Si₀.₅Ge₀.₅(100) with each Si–Ge dimer capped by OH at Si and H at Ge, alternating sides along the row, etch step (*Ge)(*GeH)(*Si)Si(OH) + H2O(g) → (*Ge)(*GeH)Si(OH)2 + *SiH (H2O breaking the Si-Si back bond), silicon atom with starting bonds of 1.66 Å to oxygen, 2.36 Å to silicon and 2.40 and 2.47 Å to germanium, losing the 2.36 Å bond, 1.22 nm² simulation cell by transition-state theory on HSE06-D3(BJ)//r²SCAN+rVV10 (remark: r2SCAN+rVV10 missed its lab check on barriers; one random arrangement of the alloy) => base-10 logarithm of the reaction rate in s⁻¹ per unoccupied site, starting from the gaseous reactant at 1 Torr and 25 °C -16.6, base-10 logarithm of the reaction rate in s⁻¹ per unoccupied site, starting from the gaseous reactant at 1 Torr and 250 °C -8.8, base-10 logarithm of the reaction rate in s⁻¹ per unoccupied site, starting from the gaseous reactant at 1 Torr and 600 °C -4.6, decadic logarithm of the barrier-crossing rate constant in s⁻¹ from the adsorbed state at 25 °C -15.6, decadic logarithm of the barrier-crossing rate constant in s⁻¹ from the adsorbed state at 250 °C -3.7, decadic logarithm of the barrier-crossing rate constant in s⁻¹ from the adsorbed state at 600 °C 2.6
α-cristobalite SiO₂(101) with single silanols (one OH per surface Si) at 4.9 per nm², reaction O-GaEt2* + NH3 → O-GaEt(NH2)* + C2H6 (co-reactant's ligand exchange; following O-H* + GaEt3 → O-GaEt2* + C2H6; the grafted Ga is bonded to one O and one OH of the surface), surface supercell of 1.63 nm² by transition-state theory on RPBE//r²SCAN+rVV10 (remark: r2SCAN+rVV10 missed its lab check on barriers) => log₁₀ of the rate of crossing the barrier from the gas, per free site, in s⁻¹, at p = 1 Torr and T = 200 °C -4.6, log₁₀ of the rate of crossing the barrier from the gas, per free site, in s⁻¹, at p = 1 Torr and T = 300 °C -3.5, log₁₀ of the rate of crossing the barrier from the gas, per free site, in s⁻¹, at p = 1 Torr and T = 400 °C -2.7, log k (base 10, s⁻¹) referenced to the adsorbed state, T = 100 °C -4.7, log k (base 10, s⁻¹) referenced to the adsorbed state, T = 200 °C -1.2, log k (base 10, s⁻¹) referenced to the adsorbed state, T = 300 °C 1.1
Si(111), with one H on each top Si atom, etch step (*Si)3SiCl + H2O(g) → (*Si)2SiCl(OH) + *SiH (H2O breaking the Si-Si back bond), 1.15 nm² cell by transition-state theory on RPBE//r²SCAN+rVV10 (remark: r2SCAN+rVV10 missed its lab check on barriers) => base-10 logarithm of the reaction rate in s⁻¹ per unoccupied site, starting from the gaseous reactant at 1 Torr and 25 °C -35.8, base-10 logarithm of the reaction rate in s⁻¹ per unoccupied site, starting from the gaseous reactant at 1 Torr and 250 °C -19.4, base-10 logarithm of the reaction rate in s⁻¹ per unoccupied site, starting from the gaseous reactant at 1 Torr and 600 °C -10.6
H-covered Ge(110) surface, apart from the reacting sites, reaction AsH3(g) → AsH2* + H* (dissociative adsorption) at two bonded surface atoms (bare Ge and bare Ge), surface supercell of 1.36 nm² by transition-state theory on RPBE//r²SCAN+rVV10 (remark: r2SCAN+rVV10 missed its lab check on barriers) => log₁₀ of the rate of crossing the barrier from the gas, per free site, in s⁻¹, at p = 1 Torr and T = 300 °C -4.0, log₁₀ of the rate of crossing the barrier from the gas, per free site, in s⁻¹, at p = 1 Torr and T = 400 °C -3.0, log₁₀ of the rate of crossing the barrier from the gas, per free site, in s⁻¹, at p = 1 Torr and T = 500 °C -2.3